Simulation summary

* Zn/Zn(0001), single adatom at an A-type step: transition-state theory on r²SCAN+rVV10 (remark: this method missed its lab check on barriers) rate constant k(25 °C) per path for hops along the step's lower edge 7.2e+08 s⁻¹, rate constant k(100 °C) per path for hops along the step's lower edge 3.8e+09 s⁻¹, rate constant k(250 °C) per path for hops along the step's lower edge 2.5e+10 s⁻¹, rate constant k(400 °C) per path for hops along the step's lower edge 7.2e+10 s⁻¹
* single zirconium adatom at an A-type step, with its square microfacet, on Cu(111): transition-state theory on r²SCAN+rVV10 (remark: this method missed its lab check on barriers; the adatom is metastable, as it's lower once it enters or rearranges the surface) rate constant k(25 °C) per path for hops along the step's lower edge 1.5e+09 s⁻¹, rate constant k(100 °C) per path for hops along the step's lower edge 6.7e+09 s⁻¹, rate constant k(250 °C) per path for hops along the step's lower edge 3.6e+10 s⁻¹, rate constant k(400 °C) per path for hops along the step's lower edge 9e+10 s⁻¹
* a single Sn adatom at an A step (with a square microfacet) of Ni(111): transition-state theory on r²SCAN+rVV10 with RPBE's prefactor (remark: this method missed its lab check on barriers) rate constant k(25 °C) per path for hops along the step's lower edge 4.5e+07 s⁻¹, rate constant k(100 °C) per path for hops along the step's lower edge 3.9e+08 s⁻¹, rate constant k(250 °C) per path for hops along the step's lower edge 4.6e+09 s⁻¹, rate constant k(400 °C) per path for hops along the step's lower edge 1.8e+10 s⁻¹
* single cobalt adatom at an A-type step, with its square microfacet, on Zr(0001): transition-state theory on RPBE with PBEsol's prefactor (remark: the same calculation in r2SCAN+rVV10 missed its lab check on barriers; the program warned about an electronic state; functionals disagree on its spin; the slab's magnetism may be an artefact) rate constant k(25 °C) per path for hops along the step's lower edge 24 s⁻¹, rate constant k(100 °C) per path for hops along the step's lower edge 4400 s⁻¹, rate constant k(250 °C) per path for hops along the step's lower edge 1.6e+06 s⁻¹, rate constant k(400 °C) per path for hops along the step's lower edge 4.4e+07 s⁻¹
* a single Ir adatom at an A step (with a square microfacet) of Os(0001): transition-state theory on PBEsol with r²SCAN+rVV10's prefactor (remark: the same calculation in r2SCAN+rVV10 missed its lab check on barriers) rate constant k(25 °C) per path for hops along the step's lower edge 1.8e-13 s⁻¹, rate constant k(100 °C) per path for hops along the step's lower edge 2.4e-08 s⁻¹, rate constant k(250 °C) per path for hops along the step's lower edge 0.016 s⁻¹, rate constant k(400 °C) per path for hops along the step's lower edge 28 s⁻¹
* single tantalum adatom at an A-type step, with its square microfacet, on Re(0001): transition-state theory on r²SCAN+rVV10 (remark: this method missed its lab check on barriers) rate constant k(25 °C) per path for hops along the step's lower edge 350 s⁻¹, rate constant k(100 °C) per path for hops along the step's lower edge 35000 s⁻¹, rate constant k(250 °C) per path for hops along the step's lower edge 6.5e+06 s⁻¹, rate constant k(400 °C) per path for hops along the step's lower edge 1.2e+08 s⁻¹
* a single Al adatom at a close-packed step of Ta(110): transition-state theory on RPBE with PBEsol's prefactor (remark: the same calculation in r2SCAN+rVV10 missed its lab check on barriers) rate constant k(25 °C) per path for hops along the step's lower edge 4.4e+06 s⁻¹, rate constant k(100 °C) per path for hops along the step's lower edge 7.1e+07 s⁻¹, rate constant k(250 °C) per path for hops along the step's lower edge 1.7e+09 s⁻¹, rate constant k(400 °C) per path for hops along the step's lower edge 9.6e+09 s⁻¹
* single Bi adatom at a close-packed step on vicinal V(110): transition-state theory on PBEsol (remark: the same calculation in r2SCAN+rVV10 missed its lab check on barriers; the adatom is metastable, as it's lower once it enters or rearranges the surface) rate constant k(25 °C) per path for hops along the step's lower edge 1.4e+06 s⁻¹, rate constant k(100 °C) per path for hops along the step's lower edge 2.2e+07 s⁻¹, rate constant k(250 °C) per path for hops along the step's lower edge 5.3e+08 s⁻¹, rate constant k(400 °C) per path for hops along the step's lower edge 3.1e+09 s⁻¹
* single Pt adatom at a close-packed step on vicinal Ir(100): transition-state theory on RPBE with r²SCAN+rVV10's prefactor (remark: the same calculation in r2SCAN+rVV10 missed its lab check on barriers) rate constant k(25 °C) per path for hops along the step's lower edge 14 s⁻¹, rate constant k(100 °C) per path for hops along the step's lower edge 2700 s⁻¹, rate constant k(250 °C) per path for hops along the step's lower edge 1.1e+06 s⁻¹, rate constant k(400 °C) per path for hops along the step's lower edge 3.1e+07 s⁻¹
* single Ir adatom at a close-packed step on vicinal Ag(100): transition-state theory on RPBE with r²SCAN+rVV10's prefactor (remark: the same calculation in r2SCAN+rVV10 missed its lab check on barriers; the adatom is metastable, as it's lower once it enters or rearranges the surface) rate constant k(25 °C) per path for hops along the step's lower edge 120 s⁻¹, rate constant k(100 °C) per path for hops along the step's lower edge 15000 s⁻¹, rate constant k(250 °C) per path for hops along the step's lower edge 3.6e+06 s⁻¹, rate constant k(400 °C) per path for hops along the step's lower edge 7.6e+07 s⁻¹
* a single Zr adatom at a close-packed step of Pt(100): transition-state theory on PBEsol with r²SCAN+rVV10's prefactor (remark: the same calculation in r2SCAN+rVV10 missed its lab check on barriers; the adatom is metastable, as it's lower once it enters or rearranges the surface) rate constant k(25 °C) per path for hops along the step's lower edge 0.023 s⁻¹, rate constant k(100 °C) per path for hops along the step's lower edge 17 s⁻¹, rate constant k(250 °C) per path for hops along the step's lower edge 31000 s⁻¹, rate constant k(400 °C) per path for hops along the step's lower edge 2e+06 s⁻¹
* single chromium adatom at an A-type step, with its square microfacet, on Al(111): transition-state theory on RPBE with r²SCAN+rVV10's prefactor (remark: the same calculation in r2SCAN+rVV10 missed its lab check on barriers) rate constant k(25 °C) per path for hops along the step's lower edge 2.5e+06 s⁻¹, rate constant k(100 °C) per path for hops along the step's lower edge 4.4e+07 s⁻¹, rate constant k(250 °C) per path for hops along the step's lower edge 1.2e+09 s⁻¹, rate constant k(400 °C) per path for hops along the step's lower edge 7.2e+09 s⁻¹